First-principles data

low-density amorphous structure of InGaZnO$_{4}$ at 5.24 grams per cubic centimetre, In atom (with a share of the trapped electrons; neighbours O at 2.10, 2.14, 2.16 and 2.55 Å; nearest metal Ga at 2.70 Å; 3.01 Å from the defect) at interstitial H (charge -1; as a hydroxyl; nearest metals Zn at 2.4 Å, Zn at 2.4 Å, Ga at 2.7 Å, In at 3.0 Å and Zn at 3.4 Å) by r2SCAN (remark: not checked against measurements; a learned potential made the glass; metals trap two of the electrons, and in HSE06 such forms are almost never as stable as charge +1; includes a lasting rearrangement of the glass; without the cell's charged background, about 0.2 eV higher per unit of positive charge; with the core hole its sign may differ) => initial-state In 1s core-level binding energy shift relative to the In average in the defect-free film -0.35 eV, initial-state chemical shift of the In 1s XPS binding energy from the same atom's defect-free value 0.00 eV